According to r2SCAN shifted to the HSE06 gap, TlLa2ScO6 (#14) has a static index of refraction (electronic only) of 2.11, a high-frequency dielectric constant of 4.46, an index of refraction at 589 nm of 2.16, a static electronic birefringence of 0.041, a birefringence Δn at 589 nm of 0.044 and a Vd of 30. According to DFT (r2SCAN), HfFe5 (#216) has a DOS at the Fermi level (SOC included) of 0.38 per eV per atom and an E_coh with spin-orbit coupling of 4.98 eV/atom. According to DFT (r2SCAN), RbBa2OsO6 (#14) has a magnetic moment per atom of 0.10 μB/atom. At the r2SCAN+rVV10 level, Ag2AsTeS4 (#1) shows a spectral width of the indefinite-permittivity range of 0.40 eV and a mean imaginary part of the interband dielectric function from 800 to 2500 nm of 3.4. At the DFT (r2SCAN) level, ZrNi2Si2 (P4/nmm) shows an ε′(633 nm) of 7.5 and an ε″(633 nm) of 20. At the r2SCAN+rVV10 shifted to the HSE06 gap level, YbOCl (#166) shows a direct-transition absorption onset at α = 1 × 10⁴ cm⁻¹ of 4.35 eV, a calculated E_onset − Eg of 0.01 eV, a direct-transition absorption onset at α = 10 × 10⁴ cm⁻¹ of 4.70 eV, a direct-transition absorption coefficient α(589 nm) of 0.00 per μm and a theoretical maximum power conversion efficiency of a 0.5 μm thick solar cell from direct absorption of 0.0 %. According to DFT (r2SCAN), ordered Cu2Te2.5Se0.5 (#59) has an unscreened plasma frequency of 3.12 eV, a root-mean-square Fermi velocity of 3.84 ×10⁵ m/s, an interconnect figure of merit ρλ of 20.8 ×10⁻¹⁶ Ω m², an ωp,min of 2.47 eV, an ωp,max of 3.80 eV and a resistivity scaling figure of merit ρλ for the best axis of 14.9 ×10⁻¹⁶ Ω m². According to r2SCAN+rVV10, C12H16NiO2S8 (#2) has a m*_DOS (electrons) of 4.0 m₀, a Nc at 300 K of 2e+20 cm^-3, an E_CB2 − E_CB1 of 1.50 eV, a hole mass of 2.2 m₀, a hole density-of-states effective mass of 4.6 m₀ and an effective density of states in the valence band at 300 K of 2.5e+20 cm^-3. According to DFT (r2SCAN), SrLa3In4 (#123) has a spectral width of the indefinite-permittivity range of 0.00 eV and a mean imaginary part of the interband dielectric function from 800 to 2500 nm of 30. At the r2SCAN+rVV10 level, Cd(XeF2)(BF4)2 (P21/c) shows a Vzz at the Cd nucleus of 3.76 ×10²¹ V/m², a η of the EFG at Cd of 0.54, a Vzz at the Xe nucleus of 249 ×10²¹ V/m², a η of the EFG at Xe of 0.04, an absolute value of the nuclear quadrupole coupling constant of xenon of 686 MHz and a highest nuclear quadrupole resonance frequency of xenon of 343 MHz. According to r2SCAN+U, RbPu3O9 (#2) has a formation enthalpy of -2.59 eV/atom. At the DFT (r2SCAN) level, rock-salt ScSe shows a mean Bader effective charge QB of Sc of 1.58 e and a mean Bader effective charge QB of Se of -1.58 e. According to r2SCAN+rVV10, FrGdPo2 (#166) has an energy separation to the next valence band of the same spin of 0.00 eV. According to DFT (r2SCAN), Ca3AuIn3Ge2 (#189) has a formation enthalpy of -0.69 eV/atom. At the r2SCAN+rVV10 level, ordered Cs0.5Rb1.5CuAs (#6) shows an elastic constant C46 of 4.8 GPa. At the DFT (r2SCAN) level, YPt4Ge12 (#204) shows a wavelength of the dip in reflectivity of 600 nm and a reflectance at the dip of 45 %. At the DFT (r2SCAN) level, Y2Fe3Al (P63/mmc) shows a minimum Fe–Fe interatomic distance of 2.61 Å, a shortest Fe–Al bond length of 2.67 Å and a shortest Y–Fe bond length of 3.10 Å. At the DFT (r2SCAN) level, YPdAl6 (#123) shows a mean Bader atomic volume of yttrium of 17.5 Å^3, a mean Bader atomic volume of palladium of 33.7 Å^3 and a mean Bader atomic volume of aluminum of 15.8 Å^3. According to r2SCAN+rVV10, Cs2K5O2Br3 (I4/mmm) has a shortest K–O bond length of 2.59 Å, a shortest Cs–O bond length of 2.72 Å and a shortest K–Br bond length of 3.44 Å. According to DFT (r2SCAN), Nb2VSn (#131) has a volume of 17.9 Å³/atom. According to r2SCAN+rVV10, K4YU3S8 (#166) has a shortest Y–S bond length of 2.78 Å, a shortest U–S bond length of 2.81 Å and a shortest K–S bond length of 3.17 Å. According to DFT (r2SCAN), ScNiRhZn (#216) has a density of electronic states at εF of 0.48 per eV per atom. At the DFT (r2SCAN) level, V5FeRu2 (#139) shows an on-site magnetic moment m_Fe of 2.22 μB and an on-site magnetic moment m_Ru of 0.18 μB. According to DFT (r2SCAN), Ca2IrZn2 (#12) (remark: metallic, and in good metals electrons carry most of the heat) has a ratio of bulk to shear moduli (K/G) of 2.37, a vl of 3.61 km/s, a transverse acoustic velocity of 1.88 km/s, a mean acoustic wave velocity of 2.10 km/s, a TD of 222 K and an amorphous limit of the lattice thermal conductivity of 0.52 W/mK.